[PET-OMAD-S (machine-learned potential)] rhombohedral ordered In0.2Al0.8P0.6Sb0.4 (space group R3m): elastic stiffness coefficient c44 = 25.66 GPa, ν_VRH = 0.304, calculated Vickers hardness (empirical relation) = 4.338 GPa, vL (polycrystal) = 5.204 km s⁻¹, transverse elastic wave velocity in the polycrystal = 2.761 km s⁻¹, θD from the mean sound velocity = 315.7 K